Simulation summary

HSE06 predicts that BaO6Br2 (space group C2/c) has a theoretical minimum direct energy gap of 6.203 eV.

HSE06 predicts that a neutral C vacancy defect (next to 1 Nb and 5 Ta) in TiTa3NbC5 (space group Cm) (30-atom cell, from the pure elements) (remark: doubtful: it includes the strain energy of another functional's geometry) has an energy of formation of 0.46 eV.

r²SCAN-L gives a neutral S vacancy (next to 2 Hf and 1 Mo) in SnHf2MoS8 (space group C2/m) (24-atom cell) a density of states within about 0.4 eV of the Fermi energy of 0.352 states/eV per atom.

LDA predicts that a two-dimensional (2D) nanosheet of HfTiS2Se2 (space group C2/m) (1 layer) has an IP of 5.70 eV.